First-principles data

monoclinic Zr$_2$N$_2$O in C2/m, (010) surface plane, d$_{slab}$ = 8.5 Å by r²SCAN+D3(BJ)-ATM -> electron affinity 2.99 eV
CsRbAuP in Ama2, (010) surface, 15.2 Å film by PBEsol -> work function 2.01 eV
In4P3As in P-4m2, neutral In vacancy (next to 4 P), 32-atom cell, from the pure elements by PBEsol (remark: doubtful) -> defect formation energy 4.09 eV
orthorhombic CuV$_9$ in Cmmm by MACE-MPA-0 (machine-learned potential) -> energy of formation 0.01 eV/atom
zircon-type yttrium orthovanadate, Pb$_\text{V}$, 1/6 substitution by PBEsol (remark: doubtful) -> net spin moment of the cell 0.997 μB, largest spin moment on one atom 0.138 μB
InGaF6 in R-3, (11-20) surface, 12.9 Å film by GAM -> electron affinity 6.14 eV
L10 PtNi in P4/mmm, Ag$_\text{Ni}$, 1/16 substitution by SOGGA (remark: doubtful: it includes the strain energy of another functional's geometry) -> substitution energy 0.88 eV
tetragonal CdKAs in P4/nmm by HSE06 -> volume 27.8 Å³/atom
tetragonal Ga$_2$IrTi$_5$ in I4/mmm, (100) surface plane, d$_{slab}$ = 4.5 Å by MS1 -> work function 4.51 eV
cubic BiNiAu in F$\bar{4}$3m, Zn$_\text{Ni}$, 1/8 substitution by PBEsol (remark: doubtful) -> density of states within about 0.4 eV of the Fermi level 0.492 states/eV per atom
monoclinic SnHf$_2$S$_4$Se$_2$ in Cm, neutral V$_\text{Hf}$ (site 2 of 2), 27-atom supercell by HSE06+D3(BJ) -> computed widest gap near the Fermi level 1.167 eV, computed gap between filled and empty levels 1.167 eV
rhombohedral SnMgSi$_2$O$_6$ in R3, freestanding sheet, 3 layers thick by r²SCAN-L (remark: doubtful) -> electron affinity 0.71 eV
hexagonal Zn$_3$Zr in P6$_3$/mmc, (0001) surface plane, d$_{slab}$ = 8.6 Å by MS-B86bl -> work function 3.71 eV
Li4BaSrO4 in C2/m by rigid-ion Morse (force field) -> shear modulus (Hill average) 34.45 GPa, Young's modulus (Hill average) 89.49 GPa, highest zone-centre vibration of the computed cell 626.1 cm⁻¹, Poisson's ratio (Hill average) 0.299, longitudinal speed of sound in a polycrystal 5.329 km/s, transverse speed of sound in a polycrystal 2.854 km/s
tetragonal GaNi$_2$Ti in P4/mmm, (110) surface plane, d$_{slab}$ = 8.5 Å by PBEsol -> surface energy 1.42 J/m2
trirutile zinc tantalate, S$_\text{O}$ (site 1 of 2), x_S = 4.17% by HSE06 -> computed widest gap near the Fermi level 3.437 eV, computed gap between filled and empty levels 3.437 eV; vs expt.: undoped ZnTa2O6 (Pbcn): band gap = 4.36 eV